Crystal & Space group & Case & experiment & Method & Remark & Magnetic moment per atom [Bohr magnetons per atom] \\
\hline
Na2MoOCl5 & I4mm & - & - & DFT (PBEsol) & - & 0.11 \\
Mg2LaNi9 & R-3m, No. 166 & - & - & LAK & doubtful & 0.32 \\
kagome iron monogermanide & - & - & FeGe (B20, P213): saturation moment per atom = 0.5 μB (bulk, field-saturated helimagnet) & BEEF-vdW & - & 0.70 \\
PuSbTe & P4/nmm, No. 129 & - & - & HSE03 & - & 1.59 \\
PuZn2 & Fd-3m, No. 227 & - & - & PBEsol+SOC & - & 1.64 \\
RuCo3Rh & R3m, No. 160 & - & - & DFT (PBEsol) & - & 0.95 \\
RaCrS2 & P4/nmm, No. 129 & spins alternating (100) planes & - & DFT-LDA & - & 0.00 \\
VO2 & Fm-3m & - & - & rSCAN & - & 0.33 \\
Tl2MnF4 & I4/mmm & - & - & rSCAN & - & 0.71 \\
MnPd2Al4 & R-3m & spins ferromagnetic & - & HSE06 hybrid DFT & - & 0.54 \\
Tl4MnSnF12 & R-3m, No. 166 & at 6 GPa & - & DFT (PBEsol) & - & 0.17 \\
Co2PtNi & Amm2 & - & - & SOGGA & - & 1.17 \\
Ag2CrO2 & P-3m1, No. 164 & spins 120° spiral & - & DFT (PBEsol) & - & 0.00 \\
brownmillerite Sr2Fe2O5 & Pbcm, No. 57 & - & - & SOGGA11 & - & 0.92 \\
RuCo & Pmma, No. 51 & on the lattice of RuIr & - & r2SCAN meta-GGA & - & 1.05 \\
Cr2GaN & R-3m, No. 166 & - & - & r2SCAN meta-GGA & - & 1.23 \\